Computed values

* As substitution for Si at the (112)[1-10] symmetric tilt GB in C11b-type WSi2, solute at the most compressed Si site of the GB, 1 atom per 0.82 nm²: DFT-r2SCAN (remark: not checked against measurements) E_seg vs. substitutional solute in bulk WSi2 (E_seg < 0: segregation favored) 0.04 eV